[r2SCAN] infinite-layer SrCuO2 (space group P4/mmm): C13 = 48.35 GPa, C33 = 180.5 GPa, C44 = 55.37 GPa, polycrystalline Poisson's ratio ν (Hill average) = 0.251, vL (polycrystal) = 6.222 km/s, transverse acoustic velocity vT in polycrystalline form = 3.588 km/s
[PBEsol] TiSiC2 (space group R3m): C13 = 101.6 GPa, C33 = 372.1 GPa, C44 = 24.09 GPa, polycrystalline Poisson's ratio ν (Hill average) = 0.347, vL (polycrystal) = 8.764 km/s, transverse acoustic velocity vT in polycrystalline form = 4.243 km/s
[PBEsol] SrCa2P2 (space group P-3m1): C13 = 31.46 GPa, C33 = 49.06 GPa, C44 = 35.75 GPa, polycrystalline Poisson's ratio ν (Hill average) = 0.269, vL (polycrystal) = 5.231 km/s, transverse acoustic velocity vT in polycrystalline form = 2.942 km/s
[LDA] MgY2HfO6 (space group R-3): C13 = 44.93 GPa, C33 = 134.9 GPa, C44 = 50.30 GPa, polycrystalline Poisson's ratio ν (Hill average) = 0.253, vL (polycrystal) = 5.799 km/s, transverse acoustic velocity vT in polycrystalline form = 3.337 km/s
[PBEsol] Hf3VP4 (space group P3m1): C13 = 114.9 GPa, C33 = 274.7 GPa, C44 = 145.4 GPa, maximum site-projected spin moment = 0.133 μ_B, polycrystalline Poisson's ratio ν (Hill average) = 0.263, vL (polycrystal) = 5.495 km/s
[LDA] ZrAu2 (space group I4/mmm): C13 = 140.7 GPa, C33 = 318.4 GPa, C44 = 72.27 GPa, polycrystalline Poisson's ratio ν (Hill average) = 0.402
[PBEsol] YSbO3 (space group R3m): C13 = 42.67 GPa, C33 = 66.65 GPa, C44 = 18.59 GPa, polycrystalline Poisson's ratio ν (Hill average) = 0.346, vL (polycrystal) = 4.544 km/s, transverse acoustic velocity vT in polycrystalline form = 2.202 km/s
[SOGGA] Rb2CaMgBi2 (space group P-4m2): C13 = 11.80 GPa, C33 = 28.71 GPa, C44 = 6.76 GPa, polycrystalline Poisson's ratio ν (Hill average) = 0.269, vL (polycrystal) = 2.622 km/s, transverse acoustic velocity vT in polycrystalline form = 1.473 km/s
[PBEsol] KMg4SbBi2 (space group P4/mmm): C13 = 10.78 GPa, C33 = 38.12 GPa, C44 = 2.62 GPa, polycrystalline Poisson's ratio ν (Hill average) = 0.336
[PBEsol] Mg2Zn5Se7 (space group R3m): C13 = 36.41 GPa, C33 = 109.4 GPa, C44 = 17.27 GPa, polycrystalline Poisson's ratio ν (Hill average) = 0.331, vL (polycrystal) = 4.344 km/s, transverse acoustic velocity vT in polycrystalline form = 2.186 km/s
[PBEsol] Be5SSe4 (space group R3m): C13 = 35.93 GPa, C33 = 176.2 GPa, C44 = 49.95 GPa, polycrystalline Poisson's ratio ν (Hill average) = 0.223, vL (polycrystal) = 6.267 km/s, transverse acoustic velocity vT in polycrystalline form = 3.740 km/s
[SG4] TlIrTe2 (space group P-3m1): C13 = 36.84 GPa, C33 = 71.90 GPa, C44 = 22.23 GPa, polycrystalline Poisson's ratio ν (Hill average) = 0.319, vL (polycrystal) = 2.937 km/s, transverse acoustic velocity vT in polycrystalline form = 1.515 km/s